[DFT-r2SCAN] LaGd3V4O16 (space group C222): electrons per atom (filled shells, Gd 4f) = 7.1, band centre from the valence band top (filled shells, Gd 4f) = -1.98 eV, electrons per atom (filled shells, V 3d) = 2.9, band centre from the valence band top (filled shells, V 3d) = -2.90 eV, electrons per atom (filled shells, O 2p) = 4.8, band centre from the valence band top (filled shells, O 2p) = -1.84 eV
[DFT-r2SCAN] Zn3In4 (space group P6/mmm): absorption of a small sphere in water (400 to 700 nm) = 4.2 μm²/μm³, absorption of a small sphere in water (700 to 1350 nm) = 1.2 μm²/μm³